DFT results

- Mg on Ga's site with added H near the interface of Al2O3 on GaN(0001), 6.2 Å into the GaN from interface 1, the Ga face, (0001), of GaN against Al2O3: r²SCAN (remark: one site in one model; shallow levels aren't counted) charge state stable throughout the band gap of GaN 0.00 e
- wurtzite AlN [P63mc, hexagonal], C_{N}-V_{Al} complex, net spin 0 μB at charge 0 and 1 μB at charge -1, in a metastable form at charge -1: HISS (remark: it has rearranged away from the named sites; one charge is never the lowest (negative U); the same atoms are lower as another defect; such values missed their lab check) vertical luminescence energy for conduction-band electron capture, initial defect charge 0 1.07 eV, vertical defect-to-conduction-band transition energy, initial charge -1 3.14 eV, vertical emission energy for radiative hole capture at charge state -1 3.48 eV, vertical optical ionization energy, hole to the valence band, initial charge state 0 5.54 eV
- reaction Rh(CH2CHCHCH2)(Cp)* → Rh(CH2CHCHCH2)* + (Cp)* on Rh(111): harmonic transition-state theory on r2SCAN+rVV10//rev-vdW-DF2 (remark: the same calculation in rev-vdW-DF2 missed its lab check on barriers; an adsorbate's ring lies on the surface, and has nearly left its metal; the saddle has no imaginary mode on a rigid slab; the slab's lower magnetic state isn't used) log10 of the forward rate constant in s⁻¹ at 200 °C 12.3, log10 of the forward rate constant in s⁻¹ at 300 °C 12.3, log10 of the forward rate constant in s⁻¹ at 400 °C 12.3
- Si(SiH3)(OH)2-H + H2O2 + HCl reaction in water oxidizing the Si-H bond (silicon cluster model), 3 further explicit waters, etchant at 1 mol/L, its parts already together, multistep oxidation: B3LYP-D4/C-PCM (remark: this method missed its lab check) free energy difference at 25 °C between the two points that fix the ωB97M-V barrier (upper minus lower) 92.9 kJ/mol
- a-InZnO (In:Zn = 1:2), O atom (bonded to 1 In and 3 Zn at 1.98 to 2.08 Å), defect-free, quenched sample 6: r2SCAN with semicore states (remark: such values missed their lab check; a learned potential made the glass) ¹⁷O NMR quadrupolar coupling parameter C_Q -3.27 MHz
- Sr-doped rocksalt Zn0.67Mg0.33O with 4.17% of the cation sites substituted, stress-free, one quasi-random Zn30Mg16Sr2O48 cell: r²SCAN (remark: the same calculation in r2SCAN+rVV10 missed its lab check) total energy difference with respect to the wurtzite phase 82.5 meV per formula unit
- Ge(111) with a monolayer of H (one on each outermost Ge atom), etch step (*Ge)SiHCl2 → *GeH + SiCl2(g) (SiCl2 leaving), 1.25 nm² cell: r2SCAN+rVV10 Ge-H distance at the transition state (a bond that the reaction forms) 1.88 Å, scissile Si–H bond length in the transition structure 1.66 Å, scissile Si–Ge bond length in the transition structure 2.47 Å, TS imaginary frequency (lower bound) 309 1/cm
- ZnF2(110) with one added ZnF2 unit, reaction Zn(OCH3)* + F* → ZnF(OCH3)(g) at the added Zn atom (originally bonded to 5 F), 1.65 nm² cell: r2SCAN+rVV10 (remark: not checked against measurements) E_des of the etch product 2.84 eV